Computed values

Calculations on orthorhombic CoC4N2H4I2 (Cmmm) with rVV10 yield a crystal density of 3.624 g/cm³, an average nearest-neighbor distance ⟨d_NN⟩ of 1.456 Å, a lattice parameter a of 6.778 Å, a length of lattice vector b of 13.01 Å, a c lattice constant of 4.081 Å and an average distance from the I site to its 2 nearest neighbors of 2.791 Å.
With DFT (PBEsol), we obtain for LiIn3Sb2Te2 (P-4m2) a crystal density of 5.274 g/cm³, an average nearest-neighbor distance ⟨d_NN⟩ of 2.775 Å, a lattice parameter a of 4.570 Å, a c lattice constant of 12.82 Å and an average distance from the Li site to its 4 nearest neighbors of 2.718 Å.
With r2SCAN meta-GGA, we obtain for Mg2LaTaO6 (R3) a crystal density of 6.437 g/cm³, an average nearest-neighbor distance ⟨d_NN⟩ of 2.024 Å, a lattice parameter a of 5.384 Å, a c lattice constant of 14.32 Å and an average distance from the La site to its 6 nearest neighbors of 2.478 Å.
Calculations on monoclinic KMgCuO2 (P2/c) with DFT (PBEsol) yield a crystal density of 3.323 g/cm³, an average nearest-neighbor distance ⟨d_NN⟩ of 2.040 Å, a lattice parameter a of 5.945 Å, a length of lattice vector b of 4.861 Å, a c lattice constant of 5.605 Å and a β (conventional cell) of 101.3 deg.
With r2SCAN meta-GGA, we obtain for Ni6SiGe (P4/mmm) (P4/mmm order with 33% unlike pairs) a crystal density of 8.765 g/cm³ and an average nearest-neighbor distance ⟨d_NN⟩ of 2.451 Å.
Calculations on TaGeNi12Ga2 (I4/mmm) with r2SCAN meta-GGA yield a crystal density of 10.08 g/cm³, an average nearest-neighbor distance ⟨d_NN⟩ of 2.486 Å, a lattice parameter a of 5.067 Å, a c lattice constant of 14.08 Å and an average distance from the Ge site to its 12 nearest neighbors of 2.510 Å.
Calculations on rhombohedral HgPbF6 (R-3) with r2SCAN meta-GGA yield a crystal density of 6.773 g/cm³, an average nearest-neighbor distance ⟨d_NN⟩ of 2.107 Å, a lattice parameter a of 5.296 Å, a c lattice constant of 15.80 Å and an average distance from the Pb site to its 6 nearest neighbors of 2.081 Å.
With DFT (PBEsol), we obtain for Mg2SiO4 (I4/mmm) a crystal density of 3.643 g/cm³, an average nearest-neighbor distance ⟨d_NN⟩ of 1.809 Å, a lattice parameter a of 3.468 Å, a c lattice constant of 10.66 Å and an average distance from the Mg site to its 9 nearest neighbors of 2.358 Å. Measurements on Mg2SiO4 (forsterite, Pnma) find a density of 3.22 g/cm³ (theoretical density).
Calculations on rhombohedral Ni2AuIn4 (R-3m) with DFT (PBEsol) yield a crystal density of 9.492 g/cm³, an average nearest-neighbor distance ⟨d_NN⟩ of 2.623 Å, a lattice parameter a of 4.174 Å, a c lattice constant of 26.91 Å and an average distance from the Ni site to its 8 nearest neighbors of 2.642 Å.
Calculations on orthorhombic Ru2Cu7 (Immm) with DFT (PBEsol) yield a crystal density of 9.993 g/cm³, an average nearest-neighbor distance ⟨d_NN⟩ of 2.485 Å, a lattice parameter a of 2.622 Å, a length of lattice vector b of 3.580 Å, a c lattice constant of 22.91 Å and an average distance from the Ru site to its 11 nearest neighbors of 2.592 Å.
With HSE06 hybrid DFT, we obtain for KNbO3 (Pm-3m) (+3% uniaxial strain along [001]) a crystal density of 4.646 g/cm³, an average nearest-neighbor distance ⟨d_NN⟩ of 2.159 Å, a shortest bond length from K to its first coordination sphere of 2.801 Å, a d_max from K to its first coordination shell of 2.850 Å and a mean strain normal to the load axis of -0.472 %. In experiments on unstrained KNbO3 (cubic perovskite, Pm-3m), the density is 4.634 g/cm³ (calculated from crystal structure).
With DFT (PBEsol), we obtain for GdScCu4 (Pnnm) a crystal density of 7.795 g/cm³, an average nearest-neighbor distance ⟨d_NN⟩ of 2.562 Å, a lattice parameter a of 7.112 Å, a length of lattice vector b of 8.395 Å and a c lattice constant of 6.514 Å.
Calculations on trigonal Zr3TaGa2 (P-3m1) with r2SCAN meta-GGA yield a crystal density of 8.615 g/cm³, an average nearest-neighbor distance ⟨d_NN⟩ of 2.806 Å, a lattice parameter a of 4.814 Å, a c lattice constant of 5.705 Å and an average distance from the Ga site to its 11 nearest neighbors of 2.983 Å.
Calculations on trigonal Zr2Ni12Si7 (P-3) with r2SCAN meta-GGA yield a crystal density of 7.009 g/cm³, an average nearest-neighbor distance ⟨d_NN⟩ of 2.314 Å, a lattice parameter a of 9.143 Å, a c lattice constant of 3.545 Å and an average distance from the Zr site to its 20 nearest neighbors of 3.042 Å.
Calculations on NaZr2Cl6 (P-31m) with r2SCAN meta-GGA yield a crystal density of 3.112 g/cm³, an average nearest-neighbor distance ⟨d_NN⟩ of 2.597 Å, a lattice parameter a of 6.119 Å, a c lattice constant of 6.882 Å and an average distance from the Zr site to its 6 nearest neighbors of 2.576 Å.
With DFT (PBEsol), we obtain for Na3SbO4 (I-43m) a crystal density of 3.909 g/cm³, an average nearest-neighbor distance ⟨d_NN⟩ of 2.116 Å, a lattice parameter a of 6.004 Å and an avg. 1NN shell distance (O site) of 1.910 Å.
With r2SCAN meta-GGA, we obtain for cubic Ti2Pt6B (Fm-3m) a crystal density of 15.98 g/cm³, an average nearest-neighbor distance ⟨d_NN⟩ of 2.265 Å, a lattice parameter a of 8.098 Å and an avg. 1NN shell distance (Pt site) of 2.094 Å.
With r2SCAN meta-GGA, we obtain for tetragonal WNi2 (I4/mmm) a crystal density of 13.70 g/cm³, an average nearest-neighbor distance ⟨d_NN⟩ of 2.504 Å, a lattice parameter a of 3.069 Å, a c lattice constant of 7.754 Å and an average distance from the W site to its 10 nearest neighbors of 2.546 Å.
With HSE06 hybrid DFT, we obtain for LiAlSe2 (Aem2) a crystal density of 3.423 g/cm³, an average nearest-neighbor distance ⟨d_NN⟩ of 2.379 Å, a lattice parameter a of 8.341 Å, a length of lattice vector b of 8.060 Å and a c lattice constant of 11.07 Å.
With r2SCAN meta-GGA, we obtain for LiNi5 (Cmmm) a crystal density of 7.882 g/cm³, an average nearest-neighbor distance ⟨d_NN⟩ of 2.442 Å, a lattice parameter a of 3.489 Å, a length of lattice vector b of 10.47 Å, a c lattice constant of 3.465 Å and a minimum distance from Ni to any other atom of 2.434 Å.
With r2SCAN+rVV10, we obtain for cubic MoS2 (moly disulfide) (Pa-3) (under an applied pressure of 2 GPa) a crystal density of 5.088 g/cm³, an average nearest-neighbor distance ⟨d_NN⟩ of 2.454 Å and a minimum distance from Mo to any other atom of 2.454 Å. Experiment gives MoS2 (hexagonal, P63/mmc) at ambient pressure a density of 4900 kg/m³ (natural molybdenite).
Calculations on monoclinic C8H8I4 (P2_1/c) with HSE06+D3 yield a crystal density of 3.173 g/cm³, an average nearest-neighbor distance ⟨d_NN⟩ of 1.341 Å, a lattice parameter a of 6.971 Å, a length of lattice vector b of 13.34 Å, a c lattice constant of 8.866 Å and a β (conventional cell) of 129.0 deg.
With DFT (PBEsol), we obtain for rhombohedral Sr8Ir4CoPd3 (R3m) a crystal density of 6.059 g/cm³, an average nearest-neighbor distance ⟨d_NN⟩ of 2.764 Å, a lattice parameter a of 8.626 Å, a c lattice constant of 23.58 Å and an average distance from the Pd site to its 3 nearest neighbors of 2.547 Å.
With r2SCAN meta-GGA, we obtain for Co2PtAl4 (R3m) (R3m order with 50% unlike pairs) a crystal density of 7.338 g/cm³ and an average nearest-neighbor distance ⟨d_NN⟩ of 2.417 Å.